| compound | space group | system | theory | remark | result |
|---|---|---|---|---|---|
| GaInZnO4 | R3m | substitutional phosphorus impurity at the gallium site, ordered host, 1×10²⁰ defects per cm³ in charge state +2, excluding free-carrier scattering | HSE06 (partly with r2SCAN force constants) + T-matrix and Boltzmann transport | the same calculation in r2SCAN missed its lab check on dopants that give free carriers; the real, disordered material conducts heat much less well | mean phonon-defect scattering rate at 1.5 THz (mass perturbation only) 0.14 ns⁻¹ |
| zinc-blende AlP | F-43m | substitutional chromium impurity at the aluminum site, charge state +1, 2 unpaired electrons, free-carrier scattering neglected, defect concentration 1 × 10²⁰ cm⁻³ | PBEsol (partly with r2SCAN force constants) + T-matrix and Boltzmann transport | the same calculation in r2SCAN missed its lab check on dopants that give free carriers; leaves out scattering by the defect's spin or reorientation | mean phonon-defect scattering rate at 1 THz (mass perturbation only) 0.039 ns⁻¹; mean phonon-defect scattering rate at 1.5 THz (mass perturbation only) 0.25 ns⁻¹; mean phonon-defect scattering rate at 2 THz (mass perturbation only) 1.1 ns⁻¹; mean phonon-defect scattering rate at 3 THz (mass perturbation only) 22 ns⁻¹; mean phonon-defect scattering rate at 4 THz (mass perturbation only) 30 ns⁻¹; mean phonon-defect scattering rate at 6 THz (mass perturbation only) 17 ns⁻¹ |
| 3C-SiC | - | substitutional yttrium impurity at the silicon site, uncharged, spin moment 1 μ_B per defect, 1e20 defects per cm³ | r2SCAN + T-matrix and Boltzmann transport | this method missed its lab check; leaves out scattering by the defect's spin or reorientation | mean phonon-defect scattering rate at 2 THz (mass perturbation only) 0.37 ns⁻¹; mean phonon-defect scattering rate at 3 THz (mass perturbation only) 2.5 ns⁻¹; mean phonon-defect scattering rate at 4 THz (mass perturbation only) 14 ns⁻¹; mean phonon-defect scattering rate at 6 THz (mass perturbation only) 270 ns⁻¹; mean phonon-defect scattering rate at 8 THz (mass perturbation only) 100 ns⁻¹; mean phonon-defect scattering rate at 12 THz (mass perturbation only) 54 ns⁻¹ |
| ZnO | - | substitutional gold impurity at the zinc site, 1×10²⁰ cm⁻³ defects in the +1 charge state, Au displaced from the lattice site on relaxation, without phonon–carrier scattering | PBEsol (partly with r2SCAN force constants) + T-matrix and Boltzmann transport | the same calculation in r2SCAN missed its lab check on dopants that give free carriers; sensitive to a small gap between the defect's levels | mean phonon-defect scattering rate at 1.5 THz (mass perturbation only) 12 ns⁻¹; mean phonon-defect scattering rate at 2 THz (mass perturbation only) 97 ns⁻¹; mean phonon-defect scattering rate at 3 THz (mass perturbation only) 28 ns⁻¹; mean phonon-defect scattering rate at 4 THz (mass perturbation only) 23 ns⁻¹ |
| GaP | - | substitutional chromium impurity at the gallium site, charge state -1, 4 unpaired electrons, free-carrier scattering neglected, defect concentration 1 × 10²⁰ cm⁻³ | HSE06 (partly with r2SCAN force constants) + T-matrix and Boltzmann transport | the same calculation in r2SCAN missed its lab check on dopants that give free carriers; leaves out scattering by the defect's spin or reorientation; rough, as its electronic state depends on the k-points | mean phonon-defect scattering rate at 0.5 THz (mass perturbation only) 0.00057 ns⁻¹; mean phonon-defect scattering rate at 1 THz (mass perturbation only) 0.010 ns⁻¹; mean phonon-defect scattering rate at 1.5 THz (mass perturbation only) 0.060 ns⁻¹; mean phonon-defect scattering rate at 2 THz (mass perturbation only) 0.26 ns⁻¹; mean phonon-defect scattering rate at 3 THz (mass perturbation only) 3.7 ns⁻¹ |
| β-Ga2O3 | - | substitutional lead impurity at the gallium site, q = +1 defects on Ga(oct) sites at 1E20/cm³, excl. free-carrier scattering | r2SCAN + T-matrix and Boltzmann transport | this method missed its lab check on dopants that give free carriers | mean phonon-defect scattering rate at 1.5 THz (mass perturbation only) 2.7 ns⁻¹; mean phonon-defect scattering rate at 2 THz (mass perturbation only) 17 ns⁻¹; mean phonon-defect scattering rate at 3 THz (mass perturbation only) 100 ns⁻¹; mean phonon-defect scattering rate at 4 THz (mass perturbation only) 53 ns⁻¹; mean phonon-defect scattering rate at 6 THz (mass perturbation only) 28 ns⁻¹ |
| β-Si3N4 | P63/m | substitutional potassium impurity at the silicon site, q = -3, K relaxed into a vacancy–K_i-like complex, phonon–electron scattering omitted, n_def = 1 × 10^20 cm^-3 | HSE06 (partly with r2SCAN force constants) + T-matrix and Boltzmann transport | the same calculation in r2SCAN missed its lab check on dopants that give free carriers; this method makes the pure crystal's conductivity far too high; rough, as a distortion around the defect is nearly unstable | mean phonon-defect scattering rate at 2 THz (mass perturbation only) 0.020 ns⁻¹; mean phonon-defect scattering rate at 3 THz (mass perturbation only) 0.15 ns⁻¹; mean phonon-defect scattering rate at 4 THz (mass perturbation only) 0.38 ns⁻¹; mean phonon-defect scattering rate at 6 THz (mass perturbation only) 3.1 ns⁻¹; mean phonon-defect scattering rate at 8 THz (mass perturbation only) 9.3 ns⁻¹; mean phonon-defect scattering rate at 12 THz (mass perturbation only) 9.4 ns⁻¹ |
| bixbyite In2O3 | Ia-3 | substitutional phosphorus impurity at the oxygen site, q = +3, P relaxed into a vacancy–P_i-like complex, phonon–electron scattering omitted, n_def = 1 × 10^20 cm^-3 | r2SCAN + T-matrix and Boltzmann transport | this method missed its lab check on dopants that give free carriers | mean phonon-defect scattering rate at 0.5 THz (mass perturbation only) 0.00026 ns⁻¹; mean phonon-defect scattering rate at 1 THz (mass perturbation only) 0.0041 ns⁻¹; mean phonon-defect scattering rate at 1.5 THz (mass perturbation only) 0.020 ns⁻¹; mean phonon-defect scattering rate at 2 THz (mass perturbation only) 0.065 ns⁻¹; mean phonon-defect scattering rate at 3 THz (mass perturbation only) 0.24 ns⁻¹; mean phonon-defect scattering rate at 4 THz (mass perturbation only) 0.32 ns⁻¹ |